First-principles data

crystal & symmetry & theory & result \\
\hline
Ag2 Np1 S5 Sr2 & C2/m & r²SCAN shifted to the HSE06 gap & calculated absorption threshold measured from the band-gap energy 0.41 eV; energy at which direct absorption first reaches 10 per micrometre 2.45 eV; direct contribution to the absorption coefficient at 589 nm 0.018 per μm; ideal solar cell efficiency for a 0.5 μm thick absorber with direct absorption only 14.4 % \\
Au1 O8 P2 Ru1 & P$\bar{1}$ & r²SCAN shifted to the HSE06 gap & calculated absorption threshold measured from the band-gap energy 0.17 eV; energy at which direct absorption first reaches 10 per micrometre 2.06 eV; ideal solar cell efficiency for a 0.5 μm thick absorber with direct absorption only 20.4 % \\
Sb1 Se1 Sn1 & R$\bar{3}$m & r²SCAN+rVV10 shifted to the HSE06 gap & calculated absorption threshold measured from the band-gap energy 0.20 eV; energy at which direct absorption first reaches 10 per micrometre 0.90 eV; direct contribution to the absorption coefficient at 589 nm 62 per μm; ideal solar cell efficiency for a 0.5 μm thick absorber with direct absorption only 2.0 % \\
BaLaCuTeSeS & Pnma & r²SCAN+rVV10 shifted to the HSE06 gap & calculated absorption threshold measured from the band-gap energy 0.33 eV; energy at which direct absorption first reaches 10 per micrometre 2.74 eV; direct contribution to the absorption coefficient at 589 nm 2.1 per μm; ideal solar cell efficiency for a 0.5 μm thick absorber with direct absorption only 19.7 % \\
Ba1 Ir4 S8 & C2/m & r²SCAN shifted to the HSE06 gap & calculated absorption threshold measured from the band-gap energy 0.13 eV; energy at which direct absorption first reaches 10 per micrometre 2.54 eV; direct contribution to the absorption coefficient at 589 nm 4.5 per μm; ideal solar cell efficiency for a 0.5 μm thick absorber with direct absorption only 24.1 % \\
I3 Y2 & C2/m & r²SCAN+rVV10 shifted to the HSE06 gap & calculated absorption threshold measured from the band-gap energy 0.27 eV; energy at which direct absorption first reaches 10 per micrometre 1.66 eV; direct contribution to the absorption coefficient at 589 nm 40 per μm; ideal solar cell efficiency for a 0.5 μm thick absorber with direct absorption only 24.2 % \\
As2 Mg1 Ra2 & Ibam & r²SCAN+rVV10 shifted to the HSE06 gap & calculated absorption threshold measured from the band-gap energy 0.11 eV; energy at which direct absorption first reaches 10 per micrometre 2.28 eV; direct contribution to the absorption coefficient at 589 nm 4.7 per μm; ideal solar cell efficiency for a 0.5 μm thick absorber with direct absorption only 28.5 % \\
RbPuTiCl6 & C2/c & r²SCAN+U+rVV10 shifted to the HSE06 gap & calculated absorption threshold measured from the band-gap energy 0.00 eV; energy at which direct absorption first reaches 10 per micrometre 1.70 eV; direct contribution to the absorption coefficient at 589 nm 1.3 per μm; ideal solar cell efficiency for a 0.5 μm thick absorber with direct absorption only 15.3 % \\
K2NaSbSe4 & I-42m & r²SCAN+rVV10 shifted to the HSE06 gap & calculated absorption threshold measured from the band-gap energy 0.56 eV; energy at which direct absorption first reaches 10 per micrometre 3.04 eV; direct contribution to the absorption coefficient at 589 nm 0.00 per μm; ideal solar cell efficiency for a 0.5 μm thick absorber with direct absorption only 7.0 % \\
B4 Ba1 O12 Ti3 & C2 & r²SCAN+U shifted to the HSE06 gap & calculated absorption threshold measured from the band-gap energy 0.00 eV; energy at which direct absorption first reaches 10 per micrometre 1.57 eV; direct contribution to the absorption coefficient at 589 nm 0.00 per μm; ideal solar cell efficiency for a 0.5 μm thick absorber with direct absorption only 13.2 % \\
C$_{6}$H$_{5}$N$_{2}$NaO$_{6}$ & C2 & r²SCAN+rVV10 shifted to the HSE06 gap & calculated absorption threshold measured from the band-gap energy 0.18 eV; energy at which direct absorption first reaches 10 per micrometre 2.73 eV; direct contribution to the absorption coefficient at 589 nm 0.00 per μm; ideal solar cell efficiency for a 0.5 μm thick absorber with direct absorption only 7.7 % \\
Np1 Pt3 Rb2 S6 & Fmmm & r²SCAN+rVV10 shifted to the HSE06 gap & calculated absorption threshold measured from the band-gap energy 0.09 eV; energy at which direct absorption first reaches 10 per micrometre 2.43 eV; direct contribution to the absorption coefficient at 589 nm 0.18 per μm; ideal solar cell efficiency for a 0.5 μm thick absorber with direct absorption only 19.0 % \\
C20H8Br2O2 & P21/c & r²SCAN+rVV10 shifted to the HSE06 gap & calculated absorption threshold measured from the band-gap energy 0.02 eV; energy at which direct absorption first reaches 10 per micrometre 3.33 eV; direct contribution to the absorption coefficient at 589 nm 1.4 per μm; ideal solar cell efficiency for a 0.5 μm thick absorber with direct absorption only 18.3 % \\
Pu1 Rb1 S4 & P4/nbm & r²SCAN shifted to the HSE06 gap & calculated absorption threshold measured from the band-gap energy 0.09 eV; energy at which direct absorption first reaches 10 per micrometre 2.20 eV; direct contribution to the absorption coefficient at 589 nm 0.00 per μm; ideal solar cell efficiency for a 0.5 μm thick absorber with direct absorption only 17.9 % \\
Cl6 H1 Tl1 V1 & P1 & r²SCAN+U+rVV10 shifted to the HSE06 gap & calculated absorption threshold measured from the band-gap energy 0.08 eV; energy at which direct absorption first reaches 10 per micrometre 3.57 eV; direct contribution to the absorption coefficient at 589 nm 0.00 per μm; ideal solar cell efficiency for a 0.5 μm thick absorber with direct absorption only 10.0 % \\
Ge1 Pd2 Sn1 Ti2 & Pm & r²SCAN shifted to the HSE06 gap & calculated absorption threshold measured from the band-gap energy 0.62 eV; energy at which direct absorption first reaches 10 per micrometre 1.61 eV; direct contribution to the absorption coefficient at 589 nm 77 per μm; ideal solar cell efficiency for a 0.5 μm thick absorber with direct absorption only 16.4 % \\